Computed values

InScTe (P4/nmm) by DFT-LDA -> computed energy band gap 0.00 eV
GeSi9C2 (Pmm2, orthorhombic), uniaxial [100] strain of +2.4% by MS0 (remark: doubtful: so small a gap may close between the k-points) -> computed energy band gap 0.06 eV
Sr2OTe (P4/nmm, tetragonal) by MS-B86bl -> computed energy band gap 2.39 eV
osbornite (titanium nitride), biaxial ε∥ = -1.2%, (111) plane by DFT-LDA -> computed energy band gap 0.00 eV; vs measured: unstrained TiN (rock-salt (B1), Fm-3m): band gap = 0 eV (a metal, no gap)
PbWO5 (Cm, monoclinic), in the unit cell of SnWO5 by HLE17 -> computed energy band gap 1.36 eV
LiBeP (F-43m) by QSGW -> computed energy band gap 2.25 eV
BaRh2As (R-3m, rhombohedral) by SG4 -> computed energy band gap 0.00 eV
Cd2Au3Si (R-3m) by rVV10+SOC -> computed energy band gap 0.00 eV
Y2InGa (Amm2, orthorhombic) by HSE06 hybrid DFT -> computed energy band gap 0.00 eV
TaCoGe (P63mc, hexagonal) by WC -> computed energy band gap 0.00 eV
Rh2Cu3 (R-3m), +1.5% biaxial strain in the (0001) plane by HSE06 hybrid DFT -> computed energy band gap 0.00 eV
Li2SnO3 (lithium stannate) (Cmmm, orthorhombic) by GLLB-SC -> computed energy band gap 4.99 eV